At the HSE03 level, La4Ga2O in I4/mmm shows a near-Fermi-level density of states (DOS, window half-width ≈ 0.2 eV) of 0.533 states/eV per atom.
At the TM level, Zr2SSeTe2 in P3m1 (-0.8% uniaxial strain along [11-20]) shows a near-Fermi-level density of states (DOS, window half-width ≈ 0.2 eV) of 0.491 states/eV per atom.
At the r2SCAN level, Heusler Fe2MnGa (remark: not the ground state) shows a near-Fermi-level density of states (DOS, window half-width ≈ 0.2 eV) of 0.819 states/eV per atom, a Fermi velocity averaged over the Fermi surface of 2.896 10⁵ m/s, a spin polarization near the Fermi level of -40.79 % and a largest local spin magnetic moment μ_spin of 2.761 μ_B.
According to LDA, Ga2AlN2As in P3m1 has a near-Fermi-level density of states (DOS, window half-width ≈ 0.2 eV) of 0.185 states/eV per atom.